When Ce1 In2 (#74) is calculated with r²SCAN, the log moment slope with log volume is 0.37 and the hydrostatic bulk modulus is 56.2 GPa.
When Cr4 Ga1 Ni15 (#123) is calculated with r²SCAN, the log moment slope with log volume is 2.07 and the hydrostatic bulk modulus is 195 GPa.